DFT results

At the PBEsol + Landauer transport level, F segregated to the Σ3 (112)[1-10] coherent twin STGB in body-centred cubic Mo (interstitial, 8.22 solute atoms per nm²) (remark: the same calculation in r2SCAN missed its lab check on pure metals' clean boundaries; the solute changed the boundary's structure) shows a specific resistance added to the clean boundary's of 0.76 fΩ m², a specific resistance of 1.40 fΩ m², a mean electron reflection probability of 63.5 % and a Landauer conductance per area of 0.4528 ×10¹⁵ S/m².
According to r2SCAN + Landauer transport, S solute at the Σ9 (221)[1-10] STGB in fcc Cu (substituting for Cu, 1.3 solute atoms per nm²) (remark: this method missed its lab check on pure metals' clean boundaries) has a specific resistance added to the clean boundary's of 0.147 fΩ m², a specific resistance of 0.396 fΩ m², a mean electron reflection probability of 31.1 % and a Landauer conductance per area of 0.7853 ×10¹⁵ S/m².
According to LAK + Landauer transport, Mo segregated at the fcc Rh Σ5 (310)[001] symmetric tilt GB (substituting for Rh, 1.09 solute atoms per nm²) (remark: the same calculation in r2SCAN missed its lab check on pure metals' clean boundaries; may not be converged) has a specific resistance added to the clean boundary's of 0.032 fΩ m², a specific resistance of 0.535 fΩ m², a mean electron reflection probability of 56.0 % and a Landauer conductance per area of 1.048 ×10¹⁵ S/m².
At the PBEsol + Landauer transport level, Sn at the symmetric (10-12)[1-210] tilt GB in Ru (hcp) (substituting for Ru, 1.46 solute atoms per nm²) (remark: the same calculation in r2SCAN missed its lab check on pure metals' clean boundaries; may not be converged) shows a specific resistance added to the clean boundary's of 0.063 fΩ m², a specific resistance of 0.607 fΩ m², a mean electron reflection probability of 51.3 % and a Landauer conductance per area of 0.8443 ×10¹⁵ S/m².
According to LAK + Landauer transport, an interstitial carbon impurity at the asymmetric Σ75 (3 -4 0)/(2 -11 10) grain boundary with 52.2° misorientation in NiAl (CsCl structure) (site ranked 2 of 108 from the most stable by a learned potential, 0.81 solute atoms per nm²) (remark: the same calculation in r2SCAN missed its lab check on pure metals' clean boundaries; may depend on the cell's size; may not be converged) has a specific resistance added to the clean boundary's of 0.069 fΩ m², a specific resistance of 0.847 fΩ m², a mean electron reflection probability (incident from the (3 -4 0) grain) of 46.3 %, a mean electron reflection probability (incident from the (2 -11 10) grain) of 46.9 % and a Landauer conductance per area of 0.5500 ×10¹⁵ S/m².
According to PBEsol + Landauer transport, F at the asymmetric 52.2° grain boundary (3 -4 0)/(2 -11 10) (Σ75) in CsCl-type RuAl (lowest arrangement found, 3.0 solute atoms per nm²) (remark: the same calculation in r2SCAN missed its lab check on pure metals' clean boundaries; the solute changed the boundary's structure; without spin, though a magnetic state lies lower; may not be converged) has a specific resistance added to the clean boundary's of 0.64 fΩ m², a specific resistance of 1.92 fΩ m², a mean electron reflection probability (incident from the (3 -4 0) grain) of 72.3 %, a mean electron reflection probability (incident from the (2 -11 10) grain) of 72.4 % and a Landauer conductance per area of 0.3773 ×10¹⁵ S/m².